Computed values

When the reaction [C2H3O]* + Ru(EtCp)2 → EtCp* + [C2H3O]Ru(EtCp)* (Ru(EtCp)2 = bis(ethylcyclopentadienyl)ruthenium) at a full inhibitor layer of acetic acid (bound by AcOH → C2H3O* + O* + ½ H2; 3.9 per nm²) on bare Mo(110) (1.54 nm² cell, gas at 10 Pa) is calculated with transition-state theory on r2SCAN+rVV10 (remark: not checked against measurements; an unconfirmed saddle; its electronic state is in doubt; with estimated vibrations), the log10 of the pre-exponential factor for the reaction from the adsorbed state in s⁻¹ at 250 °C is 12.9 and the log10 k$_{fwd}$ (k$_{fwd}$ in s⁻¹, adsorbed reactant) at 250 °C is -15.9.
When the reaction HfCl4 → HfCl3* + Cl* at a full inhibitor layer of butylphosphonic acid (bound by BuPO3H2 → PC4H10O3* + ½ H2; 5.4 per nm²) on Cu(111) (clean surface) (supercell area 1.48 nm², p$_{gas}$ = 10 Pa) is calculated with transition-state theory on r2SCAN+rVV10 (remark: not checked against measurements; from a constrained structure, not a true saddle; the inhibitors move aside, over an unknown barrier; the top may be a constrained point on the way into the layer; with estimated vibrations), the log10 of the pre-exponential factor for the reaction from the adsorbed state in s⁻¹ at 250 °C is 13.1 and the log10 k$_{fwd}$ (k$_{fwd}$ in s⁻¹, adsorbed reactant) at 250 °C is -14.3.
We ran transition-state theory on r2SCAN+rVV10 on the reaction AsH3 → AsH2* + H* (opening one of the surface's Si-O bonds) on dried a-SiO$_2$ with strained, exposed Si sites and 1.4 free OH/nm² (supercell area 1.45 nm², p$_{gas}$ = 10 Pa) (remark: this method missed its lab check on sticking probabilities; one patch of a glass that a learned potential made; the slab has a lower form; with estimated vibrations) and found that its log10 of the pre-exponential factor for the reaction from the adsorbed state in s⁻¹ at 250 °C is 11.7 and its log10 k$_{fwd}$ (k$_{fwd}$ in s⁻¹, adsorbed reactant) at 250 °C is -0.6.
We ran transition-state theory on r2SCAN+rVV10 on the reaction MoCl5 → MoCl4* + Cl* at a full inhibitor layer of butanoic acid (bound by nPrCOOH + OH* → C4H7O2* + H2O; 4.5 per nm²) on a-Al$_2$O$_3$ with an OH site density of 7.2 sites/nm² (supercell area 1.11 nm², p$_{gas}$ = 10 Pa) (remark: not checked against measurements; from a constrained structure, not a true saddle; one patch of a glass that a learned potential made; the slab has a lower form; with estimated vibrations) and found that its log10 of the pre-exponential factor for the reaction from the adsorbed state in s⁻¹ at 400 °C is 10.3 and its log10 k$_{fwd}$ (k$_{fwd}$ in s⁻¹, adsorbed reactant) at 400 °C is -12.5.
When the reaction Hf(NMe2)4 → Hf(NMe2)3* + NMe2* (Hf(NMe2)4 = tetrakis(dimethylamido)hafnium) at a full inhibitor layer of butanal (bound by butanal → C4H7O* + ½ H2; 4.0 per nm²) on W(110) (clean surface) (supercell area 1.48 nm², p$_{gas}$ = 10 Pa) is calculated with transition-state theory on r2SCAN+rVV10 (remark: not checked against measurements; a higher saddle may lie on the way; the inhibitors move aside, over an unknown barrier; with estimated vibrations), the log10 of the pre-exponential factor for the reaction from the adsorbed state in s⁻¹ at 250 °C is 8.2 and the log10 k$_{fwd}$ (k$_{fwd}$ in s⁻¹, adsorbed reactant) at 250 °C is -20.9.
When the reaction [C2H3O2]* + MoO2Cl2 → Cl* + [C2H3O2]MoO2Cl* at a full inhibitor layer of acetic acid (bound by AcOH → C2H3O2* + ½ H2; 7.6 per nm²) on Ru(0001) (clean surface) (supercell area 1.57 nm², p$_{gas}$ = 10 Pa) is calculated with transition-state theory on r2SCAN+rVV10 (remark: not checked against measurements; a lower path may exist; an unconfirmed saddle; the adsorbed precursor is ionized, so this holds only at about one per cell; with estimated vibrations), the log10 of the pre-exponential factor for the reaction from the adsorbed state in s⁻¹ at 400 °C is 12.3 and the log10 k$_{fwd}$ (k$_{fwd}$ in s⁻¹, adsorbed reactant) at 400 °C is 0.6.
We ran transition-state theory on r2SCAN+rVV10 on the reaction [C6H6N]* + WF6 → F* + [C6H6N]WF5 at a full inhibitor layer of aniline (bound by aniline → C6H6N* + ½ H2; 4.5 per nm²) on clean TiN(100) (supercell area 1.78 nm², p$_{gas}$ = 10 Pa) (remark: not checked against measurements; from a constrained structure, not a true saddle; other bonds change too; the top may be a constrained point on the way into the layer; with estimated vibrations) and found that its log10 of the pre-exponential factor for the reaction from the adsorbed state in s⁻¹ at 400 °C is 12.2 and its log10 k$_{fwd}$ (k$_{fwd}$ in s⁻¹, adsorbed reactant) at 400 °C is 0.0.
We ran transition-state theory on r2SCAN+rVV10 on the reaction Mo(CO)6 → MoC6O6(NH2)* (in which the surface's Si-N bond parts, with what it took from the surface in brackets) at a full inhibitor layer of hexafluoroacetylacetone (enol) (bound by Hhfac + NH2* → C5HO2F6* + NH3; 1.7 per nm²) on amorphous Si$_3$N$_4$, surface groups: 4.3 NH$_2$/nm² + 4.3 NH/nm² (supercell area 1.16 nm², p$_{gas}$ = 10 Pa) (remark: not checked against measurements; its edge-sharing tetrahedra may be unusually reactive; one patch of a glass that a learned potential made; the slab has a lower form; with estimated vibrations) and found that its log10 of the pre-exponential factor for the reaction from the adsorbed state in s⁻¹ at 250 °C is 12.2 and its log10 k$_{fwd}$ (k$_{fwd}$ in s⁻¹, adsorbed reactant) at 250 °C is -4.3.
When the reaction Hf(NMe2)4 → C8H23HfN4* + H* (by C-H scission; Hf(NMe2)4 = tetrakis(dimethylamido)hafnium) at a full inhibitor layer of acetic acid (bound by AcOH + OH* → C2H3O2* + H2O; 3.8 per nm²) on amorphous RuO$_2$ film on Ru(0001) bearing 3.8 OH/nm² (model of the native oxide on Ru) (supercell area 1.57 nm², p$_{gas}$ = 10 Pa) is calculated with transition-state theory on r2SCAN+rVV10 (remark: not checked against measurements; one patch of a glass that a learned potential made; with estimated vibrations), the log10 of the pre-exponential factor for the reaction from the adsorbed state in s⁻¹ at 250 °C is 13.1 and the log10 k$_{fwd}$ (k$_{fwd}$ in s⁻¹, adsorbed reactant) at 250 °C is 0.2.
When the reaction O-H* + Ti(NMe2)4 → O-Ti(NMe2)3* + HNMe2 (Ti(NMe2)4 = tetrakis(dimethylamido)titanium) at a full inhibitor layer of (dimethylamino)trimethylsilane (bound by SiMe3(NMe2) + H* → SiC3H9* + C2H7N; 3.4 per nm²), less one molecule per cell, on a-TiO$_2$ with an OH site density of 4.1 sites/nm² (supercell area 1.46 nm², p$_{gas}$ = 10 Pa) is calculated with transition-state theory on r2SCAN+rVV10 (remark: not checked against measurements; one patch of a glass that a learned potential made; with estimated vibrations), the log10 of the pre-exponential factor for the reaction from the adsorbed state in s⁻¹ at 250 °C is 10.5, the log10 k$_{fwd}$ (k$_{fwd}$ in s⁻¹, adsorbed reactant) at 250 °C is 11.4, the base-10 logarithm of the reverse rate coefficient in s⁻¹ at 250 °C is 8.4 and the log10 γ (γ = reaction probability per collision) at 250 °C is -0.3.
When the reaction Hf(NEtMe)4 → Hf(NEtMe)3* + NEtMe* (Hf(NEtMe)4 = tetrakis(ethylmethylamido)hafnium) on a-Ta$_2$O$_5$ with an OH site density of 4.7 sites/nm² (supercell area 1.27 nm², p$_{gas}$ = 10 Pa) is calculated with transition-state theory on r2SCAN+rVV10 (remark: this method missed its lab check on sticking probabilities; crowded by its periodic images; one patch of a glass that a learned potential made; other bonds change too; the slab has a lower form; with estimated vibrations), the log10 of the pre-exponential factor for the reaction from the adsorbed state in s⁻¹ at 250 °C is 13.1 and the log10 k$_{fwd}$ (k$_{fwd}$ in s⁻¹, adsorbed reactant) at 250 °C is 6.3.
When the reaction SiMe2(NMe2)2 → SiMe2(NMe2)* + NMe2* (SiMe2(NMe2)2 = bis(dimethylamino)dimethylsilane) on a-MoO$_3$ with 4.1 OH/nm² (Mo native oxide model) (supercell area 1.46 nm², p$_{gas}$ = 10 Pa) is calculated with transition-state theory on r2SCAN+rVV10 (remark: this method missed its lab check on sticking probabilities; a structure isn't fully relaxed; an electron probably moves on adsorption; one patch of a glass that a learned potential made; the adsorbed molecule is an ion; with estimated vibrations), the log10 of the pre-exponential factor for the reaction from the adsorbed state in s⁻¹ at 250 °C is 12.1 and the log10 k$_{fwd}$ (k$_{fwd}$ in s⁻¹, adsorbed reactant) at 250 °C is 1.3.
We ran transition-state theory on r2SCAN+rVV10 on the reaction Ru(EtCp)(NC4H4) → Ru(NC4H4)* + EtCp* (Ru(EtCp)(NC4H4) = (ethylcyclopentadienyl)(pyrrolyl)ruthenium) on hydroxylated m-ZrO$_2$(-111) surface (4.5 bridging OH/nm²) (supercell area 1.33 nm², p$_{gas}$ = 10 Pa) (remark: this method missed its lab check on sticking probabilities; with estimated vibrations) and found that its log10 of the pre-exponential factor for the reaction from the adsorbed state in s⁻¹ at 250 °C is 14.1 and its log10 k$_{fwd}$ (k$_{fwd}$ in s⁻¹, adsorbed reactant) at 250 °C is -14.2.
We ran transition-state theory on r2SCAN+rVV10 on the reaction O-H* + Hf(OtBu)4 → O-Hf(OtBu)3* + tBuOH (Hf(OtBu)4 = tetrakis(tert-butoxo)hafnium) at a full inhibitor layer of trimethoxy(propyl)silane (bound by Si(nPr)(OMe)3 + H* → SiC5H13O2* + CH4O; 2.5 per nm²) on a-HfO$_2$ with an OH site density of 6.7 sites/nm² (supercell area 1.19 nm², p$_{gas}$ = 10 Pa) (remark: not checked against measurements; crowded by its periodic images; from a constrained structure, not a true saddle; one patch of a glass that a learned potential made; with estimated vibrations) and found that its log10 of the pre-exponential factor for the reaction from the adsorbed state in s⁻¹ at 250 °C is 8.8 and its log10 k$_{fwd}$ (k$_{fwd}$ in s⁻¹, adsorbed reactant) at 250 °C is -31.6.